DFT results

We ran G₀W₀@r2SCAN on orthorhombic ZnSiN2 in Pna2_1, no. 33 (start: r²SCAN) and found that its lowest direct r2SCAN+G0W0 bandgap is 5.59 eV and its ΔEg (direct minus fundamental, G0W0 from r²SCAN) is 0.31 eV.
We ran G₀W₀@r2SCAN on Ag16B15NO32 in P1 (start: r²SCAN) and found that its lowest direct r2SCAN+G0W0 bandgap is 2.96 eV and its ΔEg (direct minus fundamental, G0W0 from r²SCAN) is 0.00 eV.
We ran G₀W₀@r2SCAN on orthorhombic ZnInO(BO3) in Pnma, no. 62 (start: r²SCAN) and found that its lowest direct r2SCAN+G0W0 bandgap is 4.49 eV and its ΔEg (direct minus fundamental, G0W0 from r²SCAN) is 0.00 eV.
We ran G₀W₀@r2SCAN on tetragonal Al2SbAs in I-42d, no. 122 (start: r²SCAN) and found that its lowest direct r2SCAN+G0W0 bandgap is 2.10 eV and its ΔEg (direct minus fundamental, G0W0 from r²SCAN) is 0.00 eV.
We ran G₀W₀@r2SCAN on H3P7O9 in P1 (start: r²SCAN) and found that its lowest direct r2SCAN+G0W0 bandgap is 6.80 eV and its ΔEg (direct minus fundamental, G0W0 from r²SCAN) is 0.08 eV.
When orthorhombic InBF4 in Pnma, no. 62 is calculated with G₀W₀@r2SCAN, the lowest direct r2SCAN+G0W0 bandgap is 7.64 eV and the ΔEg (direct minus fundamental, G0W0 from r²SCAN) is 0.03 eV.
When IrAsTe in P213 (start: r²SCAN) is calculated with G₀W₀@r2SCAN, the lowest direct r2SCAN+G0W0 bandgap is 1.91 eV and the ΔEg (direct minus fundamental, G0W0 from r²SCAN) is 0.63 eV.
When Li2WO4-I (start: r²SCAN) is calculated with G₀W₀@r2SCAN, the lowest direct r2SCAN+G0W0 bandgap is 8.12 eV and the ΔEg (direct minus fundamental, G0W0 from r²SCAN) is 0.00 eV.